{"compound": "rock-salt AlN", "system": "under biaxial strain of -3% in the (110) plane, other dimensions fixed", "method": "PET-OMAD-S+D3(BJ) (machine-learned potential)", "strain energy per atom [meV per atom]": 35.51, "mean in-plane stress σ∥ (positive = tensile) [GPa]": -24.83}
{"compound": "InGa3AsBi3", "space_group": "Amm2", "system": "+1% biaxial strain in the (001) plane", "method": "GAM", "strain energy per atom [meV per atom]": 0.876, "mean in-plane stress σ∥ (positive = tensile) [GPa]": 0.479}
{"compound": "In7PAs6", "space_group": "R3m, No. 160", "system": "uniaxial strain ∥ [11-20]: -1%", "method": "PBEsol", "strain energy per atom [meV per atom]": 0.642, "applied uniaxial stress (σ > 0 for tension) [GPa]": -0.750}
{"compound": "B1 SrO", "system": "uniaxial strain ∥ [111]: -1.6%", "method": "r2SCAN+D4", "strain energy per atom [meV per atom]": 1.873, "applied uniaxial stress (σ > 0 for tension) [GPa]": -2.164}
{"compound": "CuGa3As2Te2", "space_group": "P-4m2", "system": "+1% biaxial strain in the (110) plane, other dimensions held", "method": "r2SCAN", "strain energy per atom [meV per atom]": 2.156, "mean in-plane stress σ∥ (positive = tensile) [GPa]": 1.354}
{"compound": "TaNiGa", "space_group": "F-43m, No. 216", "system": "under biaxial strain of +2% in the (001) plane, other dimensions fixed", "method": "TPSS", "strain energy per atom [meV per atom]": 14.53, "mean in-plane stress σ∥ (positive = tensile) [GPa]": 7.529}
{"compound": "KSrRhH6", "space_group": "F-43m", "system": "+1% biaxial strain in the (110) plane", "method": "PBEsol", "strain energy per atom [meV per atom]": 0.523, "mean in-plane stress σ∥ (positive = tensile) [GPa]": 0.663}
{"compound": "In2CoNiSb2", "space_group": "R3m", "system": "+0.5% biaxial strain in the (10-10) plane", "method": "PET-OMat-S (machine-learned potential)", "strain energy per atom [meV per atom]": 0.412, "mean in-plane stress σ∥ (positive = tensile) [GPa]": 0.661}
{"compound": "Sr2GeO4", "space_group": "I4/mmm", "system": "+1.5% biaxial strain in the (001) plane", "method": "r2SCAN", "strain energy per atom [meV per atom]": 3.875, "mean in-plane stress σ∥ (positive = tensile) [GPa]": 3.339}
{"compound": "Ag2BiAsO6", "space_group": "C2, No. 5", "system": "uniaxial strain ∥ [100]: +1.2%", "method": "PET-OMat-S (machine-learned potential)", "strain energy per atom [meV per atom]": 0.757, "applied uniaxial stress (σ > 0 for tension) [GPa]": 1.413}
{"compound": "Al6Si5", "space_group": "R-3c", "system": "-0.8% biaxial strain in the (0001) plane", "method": "r2SCAN+D3(BJ)-ATM", "strain energy per atom [meV per atom]": 1.330, "mean in-plane stress σ∥ (positive = tensile) [GPa]": -1.413}
{"compound": "SiC", "space_group": "P42/mnm", "system": "-3% uniaxial strain along [100]", "method": "GFN1-xTB (tight binding)", "strain energy per atom [meV per atom]": 10.08, "applied uniaxial stress (σ > 0 for tension) [GPa]": -8.992}